Simulation summary

Task: estimate the DFT-r2SCAN result for copper substituting for nickel at the Σ7 (321)[1̄11] symmetric tilt grain boundary in CsCl-type NiAl (substituting on the most open Ni site, one solute atom per 0.92 nm²) (remark: not checked against measurements).
Answer: energy change on moving the solute from a substitutional site in bulk NiAl to the segregation site -0.29 eV